crystal, system, method, remark, result
Ag at the Σ3 (112)[1-10] symmetric tilt grain boundary in fcc Cu, "substituting for Cu, 6.39 solute atoms per nm²", LAK + Landauer transport, the same calculation in r2SCAN missed its lab check on pure metals' clean boundaries; the solute changed the boundary's structure; may not be converged, specific resistance added to the clean boundary's 0.065 fΩ m²; specific resistance 0.174 fΩ m²; mean electron reflection probability 16.4 %; Landauer conductance per area 0.9412 ×10¹⁵ S/m²
Ga-site Sn near the a-HfO2/a-InGa3Zn2O8 interface, "a-InGa3Zn2O8 side of interface 1, d = 1.4 Å", HISS, one site in one model; shallow levels aren't counted; includes a wider rearrangement of the stack, stable charge across the gap of amorphous InGa3Zn2O8 1 e
free-standing (010) slab of antipolar orthorhombic (Pbca) Hf0.5Zr0.5O2 with 2 cation layers, "indexing cell: 10.0 × 5.2 × 5.1 Å, cation order: alternating Hf/Zr planes, adsorbates: none", one-shot HSE06 on r2SCAN+rVV10 orbitals and geometries, "not checked against measurements; the film left that phase as it relaxed, and what it became depends on the search", "excess energy per surface area (mean of both faces, relative to the crystal) 1.206 J/m²; energy relative to the bulk monoclinic (P21/c) phase 1010.1 meV per cation"
amorphous Ta2O5 surface bearing 4.7 OH groups per nm², "H2 adsorbed on a full inhibitor layer of acetic acid (bound by AcOH + OH* → C2H3O2* + H2O; 3.9 per nm²), 1.27 nm² supercell, gas pressure 10 Pa", transition-state theory on rev-vdW-DF2//r2SCAN+rVV10, r2SCAN+rVV10 missed its lab check on layers' densities and losses; one patch of a glass that a learned potential made; the reference surface relaxed to a lower form; the slab has a lower form, "log10 of the equilibrium fractional coverage by the intact molecule, ignoring reactions (250 °C) -7.7"